## monoclinic Cu5Ge in C2/m
HISS results
DOS within ~0.2 eV of EF: 0.197 states/eV per atom

## cubic NaSrAlH6 in F-43m, under +3% shear between [001] and [110]
r2SCANh results
calculated smallest valence-to-conduction band gap at the same k-point: 3.803 eV
strain energy Es: 0.841 meV per atom
stress in shear: 0.802 GPa